Computed values

formula, symmetry, case, method, work function Φ [eV]
Ba14Cu2In4N7, P2/m, "(010) surface, ending in 2 Ba (out of Ba7CuN2) over 2 In", r²SCAN+rVV10, 2.49
full-Heusler Co2TiGe(111) slab, -, Co termination above Ge, r²SCAN, 3.77
Sr3BiO6(001) slab, #14, half a layer of O termination above O and SrBi, r²SCAN, 5.08
YScMg2Ag4(01-18) slab, #166, YScMg2Ag4 termination above YScMg2Ag4, r²SCAN, 3.61
Ag2ZnF5(100) slab, #9, half a layer of F termination above Ag, r²SCAN, 7.29
Ba2Cu3O5(101) slab, #71, Ba termination above O, r²SCAN, 3.26
WC-type ruthenium monoboride(0001) slab, -, Ru termination above B, r²SCAN, 4.20
MgAg2Ga, Fm-3m, "(100) surface, ending in half a plane of Ag over MgGa", r²SCAN, 4.22
Ca6MgAl(001) slab, #139, 2 Ca termination above MgAl, r²SCAN, 2.90
SrCaPd2Zn(101) slab, #44, half a layer of Zn termination above Ca, r²SCAN, 2.88
YCr6Ge6, Amm2, "(100) surface, ending in Ge over 3 Cr", r²SCAN, 4.95
HfRh, Pm-3m, "(111) surface, ending in half a plane of Rh over Hf", r²SCAN, 3.68